DFT results

## hexagonal CaGa₉ZrO₁₅(BO₃) [No. 176]
r²SCAN results
formation energy: -2.39 eV per atom

## triclinic Ag₃V₂O₈ [No. 2]
r²SCAN+U results
formation energy: -1.33 eV per atom

## Ca3ZnSi2 [P21/m]
r²SCAN results
formation energy: -0.48 eV per atom

## monoclinic Zr₆BN₄ [No. 12]
r²SCAN results
formation energy: -1.62 eV per atom

## tetragonal MgIn₂Te₄ [No. 82]
r²SCAN+rVV10 results
formation energy: -0.61 eV per atom

## monoclinic NaCaYMoO₆ [No. 4]
r²SCAN results
formation energy: -2.87 eV per atom

## tetragonal MgBeSn₂P₄ [No. 82]
r²SCAN results
formation energy: -0.33 eV per atom

## hexagonal Sc₂HgN [No. 194]
r²SCAN results
formation energy: -1.25 eV per atom